First-principles data

Q: What does ωB97X-D3(BJ) give for gaseous SiClBr3⁻ (doublet, anion of: tribromochlorosilane)?
A: The lowest Hirshfeld atomic spin density among the Br atoms is 0.06 and the highest bromine atomic spin population (Hirshfeld) is 0.23.

Task: estimate the DFT-r2SCAN result for Zr on W's site in amorphous WN (mean over sites) (remark: not checked against measurements; a learned potential made the glass; sites were chosen for an easy hop of the host's atom).
Answer: binding energy to a neighboring W vacancy (positive = attractive) -0.14 eV, migration barrier into a neighboring W vacancy 0.56 eV and vacancy-assisted diffusion activation energy measured from the W self-diffusion value (difference of migration barriers, less the binding to the vacancy) -0.51 eV

Q: What does HSE06 (relaxed in HSE06) + transition-state theory with r²SCAN prefactors give for missing oxygen atom in amorphous In-Ga-Zn oxide with In, Ga and Zn in the atomic ratio 4:1:1 (N = 174 atoms, sample 2) (remark: a learned potential made the glass; not checked against measurements; the highest saddle's energy is only estimated; corrected for the glass's own relaxation)?
A: The log10 defect diffusivity (cm²/s), 100 °C, EF at conduction band minimum, trapping at q = 0 is -21.8, the log10 defect diffusivity (cm²/s), 200 °C, EF at conduction band minimum, trapping at q = 0 is -17.5, the log10 defect diffusivity (cm²/s), 300 °C, EF at conduction band minimum, trapping at q = 0 is -14.7 and the log10 defect diffusivity (cm²/s), 400 °C, EF at conduction band minimum, trapping at q = 0 is -12.8.

Task: estimate the scalar-relativistic r²SCAN result for an isolated system of one neutral strontium atom and one neutral lutetium atom (lowest-energy electronic state found).
Answer: HOMO level at 2.4 Å separation -2.88 eV, HOMO level at 2.6 Å separation -2.96 eV, HOMO level at 2.8 Å separation -3.01 eV and HOMO level at 3 Å separation -3.09 eV

Q: What does B3LYP-D4/C-PCM with 12 explicit outer waters give for the aqueous [TiOF₂(OH)₂]²⁻ ion (square pyramidal, singlet)?
A: The mean distance from titanium to the coordinated fluorine atoms is 1.936 Å, the mean Ti–oxo bond distance is 1.694 Å, the average Ti–OH bond length is 1.954 Å, the number of H-bonds donated by the solute to the outer waters is 1 and the number of hydrogen bonds accepted from outer-sphere water molecules is 10.

Task: estimate the PBEsol ΔSCF on r²SCAN+rVV10 geometries result for an N atom (bonded to H, N and C; donating an H bond to O) of intact adsorbed benzotriazole on amorphous Al₂O₃ with 7.2 OH groups/nm² (surface coverage 0.90 nm⁻²) (remark: its lab check passed, but had no case like this; one small patch, and a learned potential made the glass; the surface is metastable, as it has a lower form).
Answer: N 1s binding energy (referenced to the vacuum level of the adsorbate-free surface, calibrated to one measured line) 406.35 eV

Task: estimate the rev-vdW-DF2 result for the reaction Al(C2H5)2F* → Al(C2H5)2* + F* on Al-terminated γ-TiAl(110) (remark: a reactant or product has no intact minimum).
Answer: Al–F distance in the transition state, breaking bond 3.66 Å, abs(ν_imag) at the TS, rigid slab 42 cm^-1, net Bader charge of the adsorbate at the transition state -1.42 e and ΔZPE‡ (forward) -0.02 eV

Task: estimate the harmonic transition-state theory on rev-vdW-DF2 result for the surface reaction SiICH₂CHCH₂(a) → CH₂CHCH₂(a) + SiI(a) over Si-terminated IrSi(011) (axes b < a < c) (remark: this method missed its lab check on barriers).
Answer: log₁₀ of the forward rate constant kf (s⁻¹) at 200 °C 3.3, log₁₀ of the forward rate constant kf (s⁻¹) at 300 °C 5.2 and log₁₀ of the forward rate constant kf (s⁻¹) at 400 °C 6.4